Computed values

Crystal & Case & Functional & ¹⁷O Fermi contact term [MHz] & Electron–nuclear dipolar coupling constant T for ¹⁷O (A∥ = A$_{iso}$ + 2T) [MHz] & ∫(ρ↑ − ρ↓) dV over the atom's Voronoi cell [electrons] \\
\hline
m-hafnium dioxide & Mg–Sc defect pair (Mg$_\text{Hf}$–Sc$_\text{Hf}$), charge 0, spin 1/2, about C1 symmetry, nucleus: O with 1 O at 1.33 Å, 1 Mg at 2.28 Å and 1 Hf at 2.31 Å, 1.33 Å from the atom with the most spin & PBEsol on HSE06 geometries & -17.8 & -62.3 & 0.361 \\